1. C12H12AgK5N2O22S4 (space group P-1): r²SCAN+SOC VB spin splitting 0.00 meV, α (VB spin splitting) 0.00 eV Å, magnitude of the conduction-band spin splitting 0.00 meV, conduction band spin splitting parameter α_c 0.00 eV Å
2. Cs5TlCl6 (space group C2/m): r²SCAN+SOC VB spin splitting 0.00 meV, α (VB spin splitting) 0.00 eV Å, magnitude of the conduction-band spin splitting 0.00 meV, conduction band spin splitting parameter α_c 0.00 eV Å
3. NaSr2YF8 (space group I-4m2): r²SCAN+SOC VB spin splitting 0.00 meV, magnitude of the conduction-band spin splitting 0.00 meV
4. K3BS3O12 (space group Ibca): r²SCAN+SOC VB spin splitting 0.00 meV, α (VB spin splitting) 0.00 eV Å, magnitude of the conduction-band spin splitting 0.00 meV, conduction band spin splitting parameter α_c 0.00 eV Å